Formula	Case	Theory	Remark	Result
the reaction Si2H6* → 2 SiH3* on Mo/Si-terminated tetragonal MoSi2(110)	-	rev-vdW-DF2	not checked against measurements; an adsorbate has partly split	reaction energy (each species adsorbed separately) 0.00 eV
bare Cu(111)	inhibitor layer of phenylphosphonic acid (bound by PhPO3H2 → PC6H6O3* + ½ H2), 1.48 nm² cell	RPBE//r²SCAN+rVV10	r2SCAN+rVV10 missed its lab check on layers' densities and losses	reaction energy per added molecule (from 0 to 0.7 per nm²) 0.58 eV; reaction energy per added molecule (from 0.7 to 1.3 per nm²) 0.43 eV; reaction energy per added molecule (from 1.3 to 2 per nm²) 0.07 eV; reaction energy per added molecule (from 2 to 2.7 per nm²) 0.59 eV; reaction energy per added molecule (from 2.7 to 3.4 per nm²) -0.53 eV; reaction energy per added molecule (from 3.4 to 4 per nm²) 0.21 eV
adsorbed CH2CHCHCH2O on Rh(111)	-	rev-vdW-DF2	-	net Bader charge on the adsorbate -0.52 e; work function change on adsorption (one adsorbate per 1.01 nm²) -0.84 eV; highest harmonic wavenumber of the adsorbate 3047 cm-1
(10-10)-oriented AlN whose outermost Al atoms each carry one NH2 and whose outermost N atoms each carry one H	surface N atom (bonded to H and Al, and to Hf of the adsorbate; accepting an H bond from N, donating an H bond to N; level with the adsorbate-free surface's top heavy atom) beside the adsorbed product of the step N-H* + HfCl4 → N-HfCl3* + HCl, at a coverage of 1.08/nm²	r²SCAN on r²SCAN+rVV10 geometries	the product may have lower forms	Bader charge of N (ground state) -1.73 e; Bader charge of N (with the core hole, counting its charge) -1.43 e
bare Ru(0001) slab	O atom (in C4CrO4; bonded to C, and to Ru of the surface; O-C 1.21 Å, O-surface Ru 2.24 Å) of reacted Cr(CO)6 (split into C4CrO4 (on Ru) and 2 × CO (on Ru)), at a coverage of 0.99/nm²	r²SCAN+rVV10	other products may be lower	height above the adsorbate-free surface's top heavy atom 2.2 Å
Sc + I system (two neutral atoms in free space)	most stable electronic state found within the spin-unrestricted approach	scalar-relativistic CCSD(T)	unlike r2SCAN's	net number of unpaired spins (1.5 Å apart) 0.00; net number of unpaired spins (1.6 Å apart) 0.00; net number of unpaired spins (2.2 Å apart) 0.00
F-covered Si(100) at 6.8 F atoms/nm², starting from the clean p(2×2) buckled-dimer surface	surface area of 1.18 nm² per cell	r²SCAN+rVV10	this method missed its lab check on level shifts	highest occupied level of the slab (relative to vacuum) -6.71 eV; lowest unoccupied level of the slab (relative to vacuum) -5.48 eV
the gas-phase dissociative electron attachment e⁻ + TiCl3(NSi2H6) → TiCl3 + NSi2H6⁻	-	PBE0-D3(BJ)//ωB97X-D3(BJ)	not checked against measurements	thermochemical threshold energy at 0 K 0.81 eV